Compound	Symmetry	Case	Theory	Remark	Result
h-BN	-	Ag at the B position	r2SCAN+rVV10	the spin is unsure; this charge state isn't settled	local magnetic moment on the Ag atom in charge state 0, within its PAW sphere 0.29 μ_B
inverse spinel Zn2SnO4	P4_122, #91	Ag at the Sn position	DFT-r2SCAN	the spin is unsure	local magnetic moment on the Ag atom in charge state -2, within its PAW sphere 0.44 μ_B